At the PBEsol level, Ga3AlBAs5 (space group Imm2, orthorhombic) (remark: without LO-TO splitting) shows an ω_max(Γ) of 564 1/cm.

According to r2SCAN, ordered CaAuP0.5Sb0.5(11-20) surface (space group P3m1, trigonal) (8.9 Å thick) has a conduction band minimum below the vacuum level of 3.11 eV.

At the r2SCAN level, barium magnesium fluoride(010) surface (space group Cmcm, orthorhombic) (7.2 Å thick) shows a VBM depth below vacuum of 8.70 eV.

At the HSEsol level, a sheet of CaFAt (space group P4/nmm) (2 layers) shows a VBM depth below vacuum of 6.34 eV.